Simulation summary

## ordered Sn0.1Ge0.3Si0.6 (space group R3m), arsenic substituting for silicon (AsSi) (site 6 of 6), 1 of 42 replaced
PBEsol results
remark: doubtful
ΔE_sub: 0.41 eV

## Ru, substitutional iron (FeRu), 1 of 36 replaced
LDA results
remark: doubtful: it includes the strain energy of another functional's geometry
ΔE_sub: 0.28 eV

## YPt2Pd3 (space group C2/m), iridium substituting for platinum (IrPt) (next to 6 Pd and 6 Pt), 1 of 12 replaced
r2SCAN+SOC results
remark: doubtful: it includes the strain energy of another functional's geometry
ΔE_sub: 0.42 eV

## Hf4Co7Ge6 (space group Im-3m), platinum substituting for germanium (PtGe), 1 of 12 replaced
optB88-vdW results
remark: doubtful: it includes the strain energy of another functional's geometry
ΔE_sub: 0.10 eV

## SrCu2SnSb2 (space group P-3m1), tellurium substituting for antimony (TeSb), 1 of 8 replaced
BLYP results
remark: doubtful: it includes the strain energy of another functional's geometry
ΔE_sub: -0.31 eV

## WSi4C5 (space group R3m), Sn substituting for Si (site 4 of 4), 1 in 16
optPBE-vdW results
remark: doubtful: it includes the strain energy of another functional's geometry
ΔE_sub: 2.90 eV

## Pd5AuAs (space group P4/mmm), indium substituting for palladium (InPd) (11-fold site), 1 of 20 replaced
HSE06 results
ΔE_sub: -0.26 eV

## VNb2TaC4 (space group R-3m), boron substituting for carbon (B_C) (next to 3 Nb and 3 Ta), 1 of 16 replaced
r2SCAN results
ΔE_sub: 0.12 eV

## Ca2ZnN2 (space group I4/mmm), copper substituting for zinc (CuZn), 1 of 5 replaced
PBEsol results
ΔE_sub: 0.69 eV

## ordered MoS0.5Se1.25Te0.25 (space group Pm), niobium substituting for molybdenum (NbMo) (next to 2 S, 3 Se and 1 Te), 1 of 16 replaced
r2SCAN+D3(BJ)+SOC results
remark: doubtful: it includes the strain energy of another functional's geometry
ΔE_sub: -0.74 eV

## shcherbinaite (V2O5), lithium substituting for vanadium (Li_V), 1 of 8 replaced
r2SCAN+D3(BJ)-ATM results
ΔE_sub: 6.50 eV

## Pd3NiSe4 (space group P42/m), antimony substituting for palladium (SbPd) (site 1 of 2), 1 of 12 replaced
SevenNet-0 (machine-learned potential) results
ΔE_sub: 0.38 eV